{"formula": "Ni4PdPtFe2", "sg": "No. 123", "xc": "DFT (LDA)", "shear modulus (Hill average) [GPa]": 109.0, "Young's modulus (Hill average) [GPa]": 284.6, "elastic constant C11 [GPa]": 341.6, "elastic constant C12 [GPa]": 189.2, "elastic constant C13 [GPa]": 198.4, "elastic constant C33 [GPa]": 333.8}
{"formula": "SnNi5Sb", "sg": "No. 123", "xc": "SevenNet-0 (machine-learned potential)", "shear modulus (Hill average) [GPa]": 38.79, "Young's modulus (Hill average) [GPa]": 107.8, "elastic constant C11 [GPa]": 190.2, "elastic constant C12 [GPa]": 151.2, "elastic constant C13 [GPa]": 146.7, "elastic constant C33 [GPa]": 200.3}
{"formula": "Li3N", "sg": "Pm-3m", "xc": "DFT (LDA)", "shear modulus (Hill average) [GPa]": 26.11, "Young's modulus (Hill average) [GPa]": 65.86, "elastic constant C11 [GPa]": 124.9, "elastic constant C12 [GPa]": 6.42, "elastic constant C44 [GPa]": 13.98}
{"formula": "AlIn3GaN5", "sg": "No. 160", "case": "on the lattice of ScIn3AlN5", "xc": "SevenNet-0 (machine-learned potential)", "shear modulus (Hill average) [GPa]": 59.67, "Young's modulus (Hill average) [GPa]": 152.0, "elastic constant C11 [GPa]": 199.8, "elastic constant C12 [GPa]": 71.94, "elastic constant C13 [GPa]": 55.75, "elastic constant C33 [GPa]": 244.5}
{"formula": "Ni6HfGe6", "sg": "No. 191", "xc": "PET-OMat-S (machine-learned potential)", "shear modulus (Hill average) [GPa]": 57.89, "Young's modulus (Hill average) [GPa]": 153.3, "elastic constant C11 [GPa]": 202.3, "elastic constant C12 [GPa]": 106.8, "elastic constant C13 [GPa]": 96.79, "elastic constant C33 [GPa]": 319.7}
{"formula": "Cu2K4PSb", "sg": "No. 38", "xc": "DFT-PBEsol", "shear modulus (Hill average) [GPa]": 9.47, "Young's modulus (Hill average) [GPa]": 24.79, "Poisson's ratio (Hill average)": 0.309, "longitudinal speed of sound in a polycrystal [km/s]": 3.294, "transverse speed of sound in a polycrystal [km/s]": 1.733}
{"formula": "TaHfYO6", "sg": "No. 163", "xc": "DFT-r2SCAN", "shear modulus (Hill average) [GPa]": 79.13, "Young's modulus (Hill average) [GPa]": 204.5, "elastic constant C11 [GPa]": 331.8, "elastic constant C12 [GPa]": 153.8, "elastic constant C13 [GPa]": 107.3}
{"formula": "Sr4SnGeO8", "sg": "Cmmm", "xc": "rigid-ion Morse (force field)", "shear modulus (Hill average) [GPa]": 59.88, "Young's modulus (Hill average) [GPa]": 154.3, "Poisson's ratio (Hill average)": 0.288, "longitudinal speed of sound in a polycrystal [km/s]": 5.959, "transverse speed of sound in a polycrystal [km/s]": 3.250, "elastic Debye temperature [K]": 447.6}